Computed values

We ran RPBE//rev-vdW-DF2 on the reaction CH3NCHC(CH2)OH* → CH3NCHC(CH2)O* + H* on Ni-terminated δ-Ni2Si(100) (axes b < a < c) and found that its activation barrier from the adsorbed reactant is 1.02 eV and its energy of the transition state relative to the gas-phase reactant is 0.24 eV.